Task: estimate the r2SCAN+D3(BJ)-ATM result for a sulfur dopant on an oxygen site (next to 1 Nb and 2 V) in VNbO₄ (I-4m2, #119) (1 in every 20 substituted) (remark: doubtful: the average over energy may be far from the value at the Fermi level itself, and can even change the other way).
Answer: density of states within about 0.4 eV of the Fermi level 0.280 states/eV per atom

Q: What does rVV10 give for a neutral nitrogen interstitial in Ta₂Ge (I4/mcm, #140) (24-atom simulation cell)?
A: The density of states within about 0.4 eV of the Fermi level is 0.586 states/eV per atom.

Task: estimate the DFT-HSE06 result for a platinum dopant on a gold site in AuCu₃Al₂ (C2/c, #15) (1 in every 8 substituted).
Answer: density of states within about 0.4 eV of the Fermi level 0.174 states/eV per atom

Task: estimate the GAM result for a sulfur dopant on a nitrogen site (next to 3 Sc and 3 Ti) in Sc₂Ti₂N₃ (P-1, #2) (1 in every 15 substituted).
Answer: density of states within about 0.4 eV of the Fermi level 0.410 states/eV per atom

Q: What does BEEF-vdW give for a neutral strontium-on-indium antisite (14-fold site) in SrIn₅ (P6/mmm, #191) (36-atom simulation cell) (remark: doubtful)?
A: The density of states within about 0.4 eV of the Fermi level is 0.551 states/eV per atom.

Task: estimate the DFT-PBEsol result for a gallium dopant on a zinc site (next to 8 Zn) in YScZn₆ (P4/mmm, #123) (1 in every 24 substituted).
Answer: density of states within about 0.4 eV of the Fermi level 0.312 states/eV per atom

Q: What does rVV10 give for a phosphorus dopant on a tellurium site (site 1 of 2) in Zr₃SSe₃Te₂ (P3m1, #156) (1 in every 8 substituted)?
A: The density of states within about 0.4 eV of the Fermi level is 0.270 states/eV per atom.

Task: estimate the r2SCAN+D3(BJ) result for Ta₂ZnBr₆ (C2/m, #12) (remark: doubtful: the average over energy may be far from the value at the Fermi level itself, and can even change the other way).
Answer: density of states within about 0.4 eV of the Fermi level 0.391 states/eV per atom

Q: What does HSE12s give for a neutral native copper interstitial in HfCu₂Al (P6₃/mmc, #194) (32-atom simulation cell)?
A: The density of states within about 0.4 eV of the Fermi level is 0.273 states/eV per atom.

Q: What does DFT-r2SCAN give for a niobium dopant on a zirconium site (site 2 of 2) in ordered Hf₀.₂Zr₀.₈N (I4/mmm, #139) (dopant: Nb, 25%) (remark: doubtful: the average over energy may be far from the value at the Fermi level itself, and can even change the other way)?
A: The density of states within about 0.4 eV of the Fermi level is 0.318 states/eV per atom.

Q: What does DFT-r2SCAN give for V₅Cr (P6₃/mmc, #194)?
A: The density of states within about 0.4 eV of the Fermi level is 0.626 states/eV per atom.

Task: estimate the DFT-r2SCAN result for an aluminum dopant on an indium site (site 1 of 3) in Pt₃In₂ (P6₃/mmc, #194) (1 in every 16 substituted) (remark: doubtful).
Answer: density of states within about 0.4 eV of the Fermi level 0.206 states/eV per atom

Task: estimate the DFT (LDA) result for AgCuAl₆ (Fm-3m, #225) (remark: doubtful).
Answer: density of states within about 0.4 eV of the Fermi level 0.383 states/eV per atom

Q: What does HSE12s give for a neutral Hf vacancy (site 2 of 2) in TiHf2NbC4 (P2/m) (32-atom cell)?
A: The density of states within about 0.4 eV of the Fermi level is 0.185 states/eV per atom.

Task: estimate the vdW-DF-C09 result for rhombohedral elemental antimony.
Answer: density of states within about 0.4 eV of the Fermi level 0.193 states/eV per atom

Q: What does HISS give for Hf3ZrN2 (C2/m)?
A: The density of states within about 0.4 eV of the Fermi level is 0.458 states/eV per atom.

Q: What does DFT-HSE06 give for a zirconium dopant on a titanium site (next to 6 Al and 6 Ti) in titanium monoaluminide (Pmma, #51) (1 in every 16 substituted)?
A: The density of states within about 0.4 eV of the Fermi level is 0.707 states/eV per atom.

Q: What does DFT-r2SCAN give for a tin dopant on a hafnium site in Ti₃HfCN₃ (Pm-3m, #221) (1 in every 4 substituted)?
A: The density of states within about 0.4 eV of the Fermi level is 0.380 states/eV per atom.

Q: What does DFT-PBEsol give for La₃Al₂Ga₂ (Immm, #71)?
A: The density of states within about 0.4 eV of the Fermi level is 0.965 states/eV per atom, the shear modulus (Hill average) is 22.98 GPa, the Young's modulus (Hill average) is 60.26 GPa, the highest zone-centre vibration of the computed cell is 310.5 cm⁻¹, the energy of mixing from La3Ga4 and La3Al4 in the Immm structure is 0.436 meV/atom and the Poisson's ratio (Hill average) is 0.311.

Q: What does vdW-DF-cx give for a gold dopant on a magnesium site in Mg₂Ti₃AlS₈ (R-3m, #166) (1 in every 4 substituted)?
A: The density of states within about 0.4 eV of the Fermi level is 0.541 states/eV per atom, the spin polarisation near the Fermi level is 46.84 %, the net spin moment of the cell is 4.179 μB and the largest spin moment on one atom is 0.645 μB.

Q: What does BLYP give for a neutral molybdenum monovacancy in HfWMo₂Si₈ (Cmmm, #65) (24-atom simulation cell)?
A: The density of states within about 0.4 eV of the Fermi level is 0.316 states/eV per atom.

In the lab, NdRu2Si2 (I4/mmm) shows an ordered moment of 3.23 μB (for Nd).
Q: What does LDA+U+SOC give for NdRu2Si2 (I4/mmm)?
A: The density of states within about 0.4 eV of the Fermi level is 0.508 states/eV per atom, the largest spin moment on one atom is 2.812 μB and the largest orbital moment on one atom, in size is 4.142 μB.

Task: estimate the EV93 result for RuB2 (Pmmn).
Answer: density of states within about 0.4 eV of the Fermi level 0.250 states/eV per atom

Q: What does DFT-r2SCAN give for RhPt₄Pd₇ (P-3m1, #164)?
A: The density of states within about 0.4 eV of the Fermi level is 1.599 states/eV per atom.